With AM05, we obtain for a neutral Na vacancy (3-fold site) in Na6PBi in P-6m2 (24-atom cell) (remark: doubtful: the moment doesn't fit the electron count, so bands are partly filled on this k-mesh) a M_tot per cell of 0.557 μB and a highest spin magnetic moment among all atomic sites of 0.080 μB.
Calculations on neutral antisite tungsten on the selenium sublattice (WSe) (site 1 of 3) in trigonal ordered WS0.5Se1.5 in P-3m1, trigonal (36-atom cell) with rev-vdW-DF2 (remark: doubtful) yield a M_tot per cell of 2 μB.
Calculations on Ga substituting for Si in La2Si3O9 in P63/m (1 in 6) with PBE+D3 (remark: doubtful: the moment doesn't fit the electron count, so bands are partly filled on this k-mesh) yield a M_tot per cell of 0.574 μB and a highest spin magnetic moment among all atomic sites of 0.109 μB.
Calculations on tungsten replacing tantalum (WTa) in orthorhombic Ta2O5 in Cmmm, orthorhombic (12.5% W) with PBEsol (remark: doubtful) yield a M_tot per cell of 0.375 μB and a highest spin magnetic moment among all atomic sites of 0.108 μB.